First-principles data

Compound  Space group  Case  Theory  Remark  Result
monoclinic HfO2  P21/c  Al on Hf's site next to W on Hf's site, in its lowest form at each charge  DD-r²SCAN  the supercell may bias an open shell's anisotropy; not checked against measurements  P_min (q = 0), lowest principal value of the elastic dipole tensor P_ij (P > 0 for expansion) -25.9 eV; intermediate principal elastic dipole component, charge 0 (sign convention: positive = expansive) -11.8 eV; highest principal component of the elastic dipole tensor, P_max (charge state 0, positive for expansion of the host) -6.4 eV
Ag  #225  solute Cd atoms  PBEsol on r²SCAN geometries  the same calculation in r2SCAN missed its lab check on differences between solutes  activation energy for vacancy-mediated diffusion at equilibrium, referenced to the most stable site 1.69 eV